[HSE06] PtZn7 in Fm-3m, cubic: mean density of states in a window of roughly ±0.4 eV centred on E_F = 0.199 states/eV per atom
[optB86b-vdW] BaMgCu2 in P63/mmc, Ag substituting for Cu, 1 in 16: mean density of states in a window of roughly ±0.4 eV centred on E_F = 0.525 states/eV per atom
[LDA (VWN)] NbAu2 in P6/mmm, hexagonal, substitutional Ta on the Nb site, substituted fraction x = 1/9: mean density of states in a window of roughly ±0.4 eV centred on E_F = 0.378 states/eV per atom
[rMS-RPBEl] L12 titanium trialuminide in Pm-3m, cubic, substitutional Mo on the Al site, substituted fraction x = 1/24: mean density of states in a window of roughly ±0.4 eV centred on E_F = 0.487 states/eV per atom
[r2SCAN+SOC] Ta4CuGa in I422, tetragonal, neutral missing Cu atom, 24-atom host supercell: mean density of states in a window of roughly ±0.4 eV centred on E_F = 0.749 states/eV per atom
[HSE06] In3Ga3N4As2 in Cm, neutral Ga-on-In antisite (next to 1 N), 36-atom cell: mean density of states in a window of roughly ±0.4 eV centred on E_F = 0.051 states/eV per atom
[PBEsol] Ca2Zn7In in C222, orthorhombic: mean density of states in a window of roughly ±0.4 eV centred on E_F = 0.435 states/eV per atom
[r2SCAN+SOC] AuCuInSn3 in P3m1, trigonal, neutral missing Au atom (next to 1 Au, 1 Cu and 6 Sn), 36-atom host supercell: mean density of states in a window of roughly ±0.4 eV centred on E_F = 0.376 states/eV per atom
[PBEsol] TaIrCu2Ni2 in Imm2: mean density of states in a window of roughly ±0.4 eV centred on E_F = 0.744 states/eV per atom, highest Gamma-point phonon wavenumber of the calculated cell = 427.1 1/cm, enthalpy of mixing ΔH_mix from the F-43m end members TaIrCu4 and TaIrNi4 = 17.73 meV/atom
[SCAN] AlB2-type magnesium diboride, substitutional Cu on the Mg site, Cu doping level: 12.5%: mean density of states in a window of roughly ±0.4 eV centred on E_F = 0.205 states/eV per atom
[mBEEF] TiNbFe4 in F-43m, cubic (remark: doubtful): mean density of states in a window of roughly ±0.4 eV centred on E_F = 0.895 states/eV per atom, spin polarization near the Fermi level = -22.83 %, max. atomic spin moment m_s = 2.274 Bohr magnetons
[r2SCAN+rVV10] 4Hb-tantalum(IV) sulfide, substitutional Ni on the Ta site (site 1 of 2), Ni doping level: 8.33%: mean density of states in a window of roughly ±0.4 eV centred on E_F = 0.377 states/eV per atom, spin polarization near the Fermi level = -9.59 %, max. atomic spin moment m_s = 1.263 Bohr magnetons
[mTASK] TaNbSi2P2 in P4mm, tetragonal: mean density of states in a window of roughly ±0.4 eV centred on E_F = 0.187 states/eV per atom
[r2SCAN] Ti2OF5 in Imm2, Sc substituting for Ti, 1 in 8: mean density of states in a window of roughly ±0.4 eV centred on E_F = 0.305 states/eV per atom, spin polarization near the Fermi level = 87.86 %, net magnetic moment of the simulation cell (spin only) = 3 Bohr magnetons, max. atomic spin moment m_s = 0.513 Bohr magnetons
[rev-vdW-DF2] Ba2Pt8As in Cm, monoclinic: mean density of states in a window of roughly ±0.4 eV centred on E_F = 0.531 states/eV per atom
[mBEEF] Hf2Ti2Al3 in Cmmm, orthorhombic, neutral Hf on the Ti site, 28-atom host supercell: mean density of states in a window of roughly ±0.4 eV centred on E_F = 0.553 states/eV per atom
[PBEsol] Ba2InReO6 in Fm-3m, Hg substituting for In, 1 in 4: mean density of states in a window of roughly ±0.4 eV centred on E_F = 0.371 states/eV per atom, spin polarization near the Fermi level = 70.65 %, net magnetic moment of the simulation cell (spin only) = 6.995 Bohr magnetons, max. atomic spin moment m_s = 1.101 Bohr magnetons
[LDA] TiCoGe in P31m, trigonal: mean density of states in a window of roughly ±0.4 eV centred on E_F = 0.865 states/eV per atom, max. atomic spin moment m_s = 0.002 Bohr magnetons, spin polarization near the Fermi level = 0.72 %
[AM05] W4MoN5 in P-6m2, hexagonal, substitutional Bi on the W site (site 1 of 2), substituted fraction x = 1/16: mean density of states in a window of roughly ±0.4 eV centred on E_F = 0.364 states/eV per atom
[r2SCAN] IrGaO4 in I41md, tetragonal, neutral missing Ir atom, 24-atom host supercell: mean density of states in a window of roughly ±0.4 eV centred on E_F = 0.518 states/eV per atom
[PBEsol] TiTa6W5 in Immm, orthorhombic: mean density of states in a window of roughly ±0.4 eV centred on E_F = 0.885 states/eV per atom, G_VRH = 84.36 GPa, Young's modulus E in the Hill approximation = 226.8 GPa, Poisson's ratio from the Hill-averaged bulk and shear moduli = 0.344, speed of sound (longitudinal, polycrystalline) = 4.550 km/s, polycrystalline transverse sound velocity = 2.220 km/s
[MS0] Ru3CoNi2Al6 in Amm2, orthorhombic, neutral missing Al atom (next to 6 Al, 2 Co, 4 Ni and 2 Ru), 24-atom host supercell: mean density of states in a window of roughly ±0.4 eV centred on E_F = 0.551 states/eV per atom
[PBEsol] CrRh5 in Amm2, orthorhombic: mean density of states in a window of roughly ±0.4 eV centred on E_F = 1.154 states/eV per atom
[PBEsol] D019 WCo3 in P63/mmc, Mn substituting for W, 1 in 6: mean density of states in a window of roughly ±0.4 eV centred on E_F = 1.021 states/eV per atom, spin polarization near the Fermi level = 14.10 %, net magnetic moment of the simulation cell (spin only) = 5.935 Bohr magnetons, max. atomic spin moment m_s = 1.790 Bohr magnetons